Crystal & Space group & System & Functional & Result & experiment \\
\hline
CuO & Cccm & - & r2SCAN+U & theoretical density 6.73 g/cm3 & CuO (tenorite, C2/c): density 6.4 g/cm³ \\
CuTi2MoO6 & Pmma & - & r2SCAN+U & calculated band gap 0.00 eV & - \\
(1 1 4)-oriented SnIn2HgAs4 surface & I-42m & - & r2SCAN+rVV10 & specific surface energy 0.68 J/m² & - \\
Pd8Si & C2/m & - & r2SCAN meta-GGA & cell volume per atom 14.8 Å³ per atom & - \\
CdAu & P213 & - & r2SCAN meta-GGA & theoretical density 13.31 g/cm3; energy above the convex hull of competing phases 33 meV/atom; atomisation energy per atom 2.43 eV per atom; total DOS at the Fermi energy 0.28 per eV per atom & CdAu (trigonal, P31m): density 14.02 g/cm³ (298 K, X-ray density, X-ray diffraction) \\
IrSbTe4 & P21/m & - & r2SCAN+rVV10 & cell volume per atom 31.2 Å³ per atom & - \\
Sn2Ba & P-3m1 & - & r2SCAN meta-GGA & net magnetic moment μ 0.00 Bohr magnetons per atom & - \\
Ni3VO5 & C2/m & - & r2SCAN+U & theoretical density 5.69 g/cm3; energy above the convex hull of competing phases 26 meV/atom & - \\
Pd2CdPb & Fm-3m & (211) surface & r2SCAN+rVV10 & work function 4.34 eV & - \\
CoNiCa2N2 & P42/mcm & - & r2SCAN meta-GGA & net magnetic moment μ 0.00 Bohr magnetons per atom & - \\
SiAs2Se5 & C2 & - & r2SCAN+rVV10 & cell volume per atom 32.0 Å³ per atom & - \\
Mn11As4Te5 & Cmme & - & r2SCAN+rVV10 & cell volume per atom 24.0 Å³ per atom & - \\
NbTaO4F2 & P1 & - & r2SCAN meta-GGA & formation energy -3.15 eV per atom & - \\
Ca2SCl2 & R-3m & scheme: MBD-FI, parts: layers & HSE06 without dispersion (on r2SCAN+rVV10's structures) & HSE06 interlayer binding energy without van der Waals correction -1.8 meV/Å² & - \\
WNbO4 & P2/c & - & r2SCAN+U & cell volume per atom 11.8 Å³ per atom & - \\
Pd2NbYSe5 & C2 & - & r2SCAN+rVV10 & theoretical density 6.48 g/cm3; energy above the convex hull of competing phases 85 meV/atom; atomisation energy per atom 4.73 eV per atom; total DOS at the Fermi energy 0.30 per eV per atom & - \\